Formula, Space group, System, Functional, Remark, DOS within ~0.2 eV of EF [states/eV per atom]
TiNi3, Pmmn, P = 10 GPa, GGA-PBEsol, "doubtful: the average over energy may be far from the value at the Fermi level itself, and can even change the other way", 0.460